{"compound": "(110)-oriented CuNi₂Ru surface", "space_group": "#123", "system": "film 5.4 angstroms in thickness", "method": "LDA", "density of states within about 0.2 eV of the Fermi level [states/eV per atom]": 1.291}
{"compound": "Ba2TiMnSe6", "space_group": "P-3m1", "system": "(10-10) surface, 12.0 Å film", "method": "PBEsol+DMFT", "remark": "not the ground state", "calculated band gap [eV]": 0.00}
{"compound": "NaBaSF", "space_group": "#129", "method": "PBEsol", "calculated band gap [eV]": 3.26}
{"compound": "GaIr₂Sr₂Si", "space_group": "#99", "method": "r2SCAN", "lattice constant a [Å]": 4.242, "lattice constant c [Å]": 7.743}
{"compound": "CaAuZn2Ge", "space_group": "I4mm", "system": "neutral Ge-on-Au antisite, 25-atom cell, from the pure elements", "method": "revTPSS", "remark": "doubtful: it includes the strain energy of another functional's geometry", "formation energy [eV]": 0.15}
{"compound": "(101̄0)-oriented Bi₂InPd₆ surface", "space_group": "#189", "system": "film 6.5 angstroms in thickness", "method": "HSE06", "work function [eV]": 4.31}
{"compound": "(112̄0)-oriented Hf₂MgC surface", "space_group": "#160", "system": "film 9.8 angstroms in thickness", "method": "PBEsol", "density of states within about 0.2 eV of the Fermi level [states/eV per atom]": 0.683}
{"compound": "In₂V₃TiC₂", "space_group": "#156", "method": "SCAN", "density of states within about 0.4 eV of the Fermi level [states/eV per atom]": 0.608}
{"compound": "Al₅InSb₆", "space_group": "#156", "system": "Ge-for-In substitution (GeIn), 1 out of 4", "method": "LDA", "remark": "doubtful", "net spin moment of the cell [μB]": 0.383, "largest spin moment on one atom [μB]": 0.075}
{"compound": "(100)-oriented GaAg₂SrSi surface", "space_group": "#107", "system": "film 4.4 angstroms in thickness", "method": "HISS", "remark": "doubtful", "density of states within about 0.2 eV of the Fermi level [states/eV per atom]": 0.324}
{"compound": "FeCoPd4", "space_group": "P4/mmm", "method": "PET-OMat-S (machine-learned potential)", "bulk modulus [GPa]": 139}
{"compound": "W2B3", "space_group": "Imm2", "method": "MS-PBEl", "remark": "doubtful: it includes the strain energy of another functional's geometry", "formation energy [eV per atom]": -0.23}
{"compound": "KCuTe", "space_group": "P63/mmc", "method": "BLYP", "remark": "doubtful: it includes the strain energy of another functional's geometry", "formation energy [eV per atom]": -0.69}
{"compound": "Ga₃PdMg₂", "space_group": "#194", "method": "PET-OMat-S (machine-learned potential)", "remark": "without LO-TO splitting", "highest zone-center phonon [cm⁻¹]": 271}
{"compound": "LaVOSe2", "space_group": "C2/m", "system": "Co substituting for V (12-fold site), 1 in 6", "method": "SOGGA", "remark": "doubtful: it includes the strain energy of another functional's geometry", "substitution energy [eV]": 2.26}
{"compound": "(100)-oriented Zn₂MgSe₂Te surface", "space_group": "#44", "system": "film 6.2 angstroms in thickness", "method": "HSE06", "calculated band gap [eV]": 3.04}